| Crystal | Space group | Method | Result |
|---|---|---|---|
| Ba₅Si₂Te | I4/mcm | DFT-r2SCAN | field gradient Vzz (Si) 3.80 ×10²¹ V/m²; field gradient's asymmetry (Si) 0.33; field gradient Vzz (Te) 8.90 ×10²¹ V/m²; field gradient's asymmetry (Te) 0.00 |
| IrHgIn3 | Pm-3m | DFT-r2SCAN | unscreened plasma energy of free electrons 2.83 eV; lowest plasmon 0.69 eV; width of clear window above plasmon 0.32 eV; sunlight absorbed by an opaque piece 57 %; daylight through a 10 nm film 20 %; mean interband ε2 from 800 to 2500 nm 2.8 |
| Y-Mg-Rh compound YMg₃Rh | P2₁/m | DFT-r2SCAN | resistivity times mean free path along worst axis 22.1 ×10⁻¹⁶ Ω m² |
| Hf-Cu-Zn compound HfCuZn₂ | Cmcm | DFT-r2SCAN | interband ε2 (3 eV) 12; interband ε2 (5 eV) 8.4 |
| Hf2Pd4In3 | P-3m1 | DFT-r2SCAN | mean Bader charge (Hf) 1.68 e; mean Bader charge (Pd) -0.98 e; mean Bader charge (In) 0.18 e |
| barium platinum sulfide (BaPtS₂) | Cmcm | r2SCAN+rVV10 | electrons per atom (filled shells, Ba 5p) 6.0; band centre from the valence band top (filled shells, Ba 5p) -13.53 eV; electrons per atom (filled shells, Pt 5d) 8.7; band centre from the valence band top (filled shells, Pt 5d) -3.49 eV; electrons per atom (filled shells, S 3p) 4.9; band centre from the valence band top (filled shells, S 3p) -3.85 eV |
| C₅H₁₂Br₃Cu₂N | P-1 | r2SCAN+rVV10 | energy above hull 60 meV/atom; cohesive energy 3.93 eV/atom; density 2.93 g/cm³ |
| Ta₄ZnC₂As | P-6m2 | DFT-r2SCAN | electrons per atom (filled shells, As 4s) 1.5; band centre from the Fermi level (filled shells, As 4s) -12.51 eV; electrons per atom (filled shells, As 4p) 3.6; band centre from the Fermi level (filled shells, As 4p) -4.61 eV |
| rubidium gallium bromide (Rb₅GaBr₆) | C2/m | r2SCAN with spin–orbit coupling | valence spin splitting 0.00 meV; valence spin splitting coefficient α 0.00 eV Å; conduction spin splitting 0.00 meV; conduction spin splitting coefficient α 0.00 eV Å |
| V-Zn compound V₇Zn | R-3m | DFT-r2SCAN | states at the Fermi level per eV per atom of its element (V 3d) 0.93; states at the Fermi level per eV per atom of its element (Zn 3d) 0.027 |
| sodium nickel chloride (Na₆NiCl₈) | Fm-3m | r2SCAN+U | electrons per atom (filled shells, Ni 3d) 8.3; band centre from the valence band top (filled shells, Ni 3d) -2.72 eV; electrons per atom (filled shells, Cl 3p) 5.7; band centre from the valence band top (filled shells, Cl 3p) -1.29 eV |
| ZrTiRh2Bi2 | Pm | DFT-r2SCAN | formation energy -0.7 eV/atom |